With r2SCAN meta-GGA, we obtain for Ti2Rh3In2 (R-3m) an electronic density of states at the Fermi level N(EF) of 0.37 per eV per atom.
Calculations on Ag2HgSnSe4 (Pmn21) with r2SCAN+rVV10 yield an electronic density of states at the Fermi level N(EF) of 0.004 per eV per atom.
With r2SCAN meta-GGA, we obtain for Pd4AgAu (Cmmm) an electronic density of states at the Fermi level N(EF) of 0.96 per eV per atom.
With r2SCAN meta-GGA, we obtain for Ba2Mg3In (R-3m) an electronic density of states at the Fermi level N(EF) of 0.80 per eV per atom.
Calculations on LiErGe (P-62m) with r2SCAN meta-GGA yield an electronic density of states at the Fermi level N(EF) of 0.043 per eV per atom.
With r2SCAN+rVV10, we obtain for La6SbSe3S2 (C2/m) an electronic density of states at the Fermi level N(EF) of 0.53 per eV per atom.
With r2SCAN meta-GGA, we obtain for LaZrS3 (Pnma) an electronic density of states at the Fermi level N(EF) of 0.30 per eV per atom.
With r2SCAN meta-GGA, we obtain for CrRh4CuGa2 (P4/mmm) an electronic density of states at the Fermi level N(EF) of 0.38 per eV per atom.
Calculations on YMgRh2Si2 (P-3m1) with r2SCAN meta-GGA yield an electronic density of states at the Fermi level N(EF) of 0.38 per eV per atom.
With r2SCAN meta-GGA, we obtain for SrPdAuZn (R3m) an electronic density of states at the Fermi level N(EF) of 0.32 per eV per atom.
With r2SCAN meta-GGA, we obtain for La4In5 (P6_3/mcm) an electronic density of states at the Fermi level N(EF) of 0.79 per eV per atom.
With r2SCAN meta-GGA, we obtain for CaLa2Pt (R3m) an electronic density of states at the Fermi level N(EF) of 0.69 per eV per atom.